{"compound": "Cu3Sn", "space_group": "I4/mmm", "system": "point defect Au_Cu (site 2 of 2), sublattice concentration 1/24", "method": "r2SCAN+rVV10", "density of states N(E) averaged over approximately EF ± 0.4 eV [states/eV per atom]": 0.256}
{"compound": "Ag8Ge(100) surface", "space_group": "I4/mmm", "system": "d_slab = 12.9 Å", "method": "HSE06", "density of states N(E) averaged over approximately EF ± 0.2 eV [states/eV per atom]": 0.243}
{"compound": "K4ZnSb2", "space_group": "R-3m", "system": "(10-10) surface, 6.9 Å film", "method": "r2SCAN", "work function φ [eV]": 2.84}
{"compound": "MgZn2HgSTe3", "space_group": "Pm", "method": "SOGGA", "ΔHf [eV per atom]": -0.43}